Calculated properties

| Compound | Space group | System | Method | DOS within ~0.2 eV of EF [states/eV per atom] |
|---|---|---|---|---|
| Ru2Rh3Pt4 | C2/m | (100) face, 10.9 Å thick film | r2SCAN | 1.414 |